We ran r2SCAN ΔSCF on r2SCAN+rVV10 geometries on a C atom (in C9H17N2Zr; bonded to H, 2 C and Zr; one of 5 alike) of reacted ZrCp(NMe2)3 (split into C9H17FN2Zr (with F from the slab, with no bond to the surface) and C2H6N (on Si)) on F-terminated α-cristobalite SiO2(101) (4.9 F/nm²) (θ = 0.61 nm⁻²) (remark: not checked against measurements; other products may be lower) and found that its core-level C 1s binding-energy shift (relative to C bonded to H, 2 C and Zr in gaseous ZrCp(NMe2)3) is 0.42 eV, its initial-state part of the C 1s shift (relative to C bonded to H, 2 C and Zr in gaseous ZrCp(NMe2)3) is 0.84 eV and its final-state (screening) part of the C 1s shift (relative to C bonded to H, 2 C and Zr in gaseous ZrCp(NMe2)3) is -0.42 eV. When cubic BN (F-43m) with Be at 1.56% of the B positions and a dopant density of 1.3 × 10²¹ /cm³ (neutral dopants in a periodic supercell, undoped r2SCAN lattice parameters, without SOC) is calculated with HSE06 on r2SCAN geometries (remark: this method missed its lab check), the optical effective mass of the holes is 0.726 m_e and the unscreened plasma energy is 1.59 eV. When a Zn atom (bonded to 4 O at 1.98 to 2.04 Å) in a-In-Zn-O (cation ratio In:Zn = 1:5) (pristine structure from quench run 6) is calculated with r2SCAN with semicore states (remark: such values missed their lab check; a learned potential made the glass), the quadrupole coupling C_Q of ⁶⁷Zn is 15.8 MHz. When the elementary step Ru(cymene)(chd)(ads) → Ru(cyclo[C(CH(CH3)2)CHCHC(CH2)CHCH])(chd)(ads) + H(ads) on Ru(0001) at a CO precoverage of 5.7 nm⁻² (1.59 nm² cell, chd: 1,3-cyclohexadiene, cymene: p-cymene) is calculated with optB88-vdW//rev-vdW-DF2 (remark: the same calculation in rev-vdW-DF2 missed its lab check on clean surfaces' barriers; any barrier to entering the layer is left out), the energy of the transition state relative to the gas-phase reactant is -1.40 eV. We ran r2SCAN+rVV10 on the band of the C-C stretch of CH3 bonded to C (mixed with the wag of CH2 bonded to C and Si; one mode per cell) at the reacting site after the step N-H* + Si(nPr)Cl3 → N-Si(nPr)Cl2* + HCl on β-Si3N4(0001) with 6.0 NH2 and 6.0 NH per nm² (1.5 nm² cell) (remark: the product may have lower forms) and found that its share of the named motion in the band is 64 %. We ran DFT (r2SCAN) on an H atom (of a hydroxyl; nearest O at 0.980 and 1.97 Å; its O has Ga at 1.88 Å (which has 4 O), Zn at 2.02 Å (4 O)) at interstitial H (charge +1; as a hydroxyl; nearest metals Ga at 2.4 Å, Zn at 2.4 Å, Ga at 2.6 Å, Ga at 3.1 Å and Ga at 3.3 Å) in a-Ga-Zn-O (cation ratio Ga:Zn = 2:1) (remark: such values missed their lab check, which had only other elements; a learned potential made the glass) and found that its quadrupole coupling C_Q of ²H is 0.249 MHz and its field-gradient asymmetry η is 0.04. We ran rev-vdW-DF2 on an ordered monolayer of the thiol C6HF5S (R-SH → RS* + H*, R = pentafluorophenyl, H* on a surface anion) on anatase-type TiO2 with a clean exposed (101) plane (molecular coverage 2.58 nm⁻², 1 per periodic cell) (remark: not checked against measurements) and found that its reaction energy per molecule (from the uncoated surface and the gas, negative if favourable) is -1.05 eV and its reaction energy per area (from the uncoated surface and the gas, negative if favourable) is -2.7 eV/nm². We ran RPBE//rev-vdW-DF2 on the reaction MoO2(acac)2(g) + 5/6 NH3(g) → Mo(s) + 7/4 Hacac(g) + 5/4 CO(g) + 5/12 N2(g) + 5/4 H2O(g) (Hacac: acetylacetone (enol), acac: acetylacetonate) (remark: this method missed its lab check, putting depositions too far uphill) and found that its electronic reaction energy is 2.51 eV, its reaction free energy with each gas at 1 bar (200 °C) is 0.15 eV, its reaction free energy with each gas at 1 bar (300 °C) is -0.30 eV and its reaction free energy with each gas at 1 bar (400 °C) is -0.74 eV.